{"formula": "MoSSe", "sg": "P-6m2", "xc": "PBEsol", "theoretical minimum direct band gap [eV]": 0.872}
{"formula": "In2BAlN4", "sg": "Pm", "xc": "PBE", "theoretical minimum direct band gap [eV]": 0.772}
{"formula": "GaInAsSb", "sg": "P3m1", "case": "in the InAlAsSb lattice", "xc": "B3LYP", "theoretical minimum direct band gap [eV]": 0.532}
{"formula": "Al3In2BN6", "sg": "P3m1", "xc": "PBE0", "theoretical minimum direct band gap [eV]": 1.802}
{"formula": "B4N3P", "sg": "Cm", "case": "-0.75% biaxial strain parallel to (001)", "xc": "HSE06@PBE", "theoretical minimum direct band gap [eV]": 2.820}
{"formula": "PbSnO2", "sg": "R3m", "case": "-1.5% biaxial strain in the (0001) plane", "xc": "LDA", "theoretical minimum direct band gap [eV]": 1.222}
{"formula": "GaAlN2", "sg": "Pmn21", "case": "at 6 GPa", "xc": "PBE", "theoretical minimum direct band gap [eV]": 2.860}
{"formula": "sodium orthostannate", "sg": "P-1", "xc": "r²SCAN", "theoretical minimum direct band gap [eV]": 2.718}
{"formula": "PbSnTe2", "sg": "P4/mmm", "xc": "PBE", "remark": "doubtful: the gap is so narrow that the bands may be crossed or inverted", "theoretical minimum direct band gap [eV]": 0.103}
{"formula": "AlBN2", "sg": "Pmmn", "case": "at 6 GPa", "xc": "GW (G₀W₀@PBE)", "theoretical minimum direct band gap [eV]": 5.040}
{"formula": "Al2YLaO6", "sg": "R32", "case": "(0001) biaxial strain, ε_∥ = +1.6%, ε_⊥ = 0", "xc": "HSE06@PBE", "theoretical minimum direct band gap [eV]": 6.786}
{"formula": "AlGaIn2N4", "sg": "P3m1", "case": "+1.5% biaxial strain parallel to (11-20)", "xc": "HSE06@PBE", "theoretical minimum direct band gap [eV]": 1.326}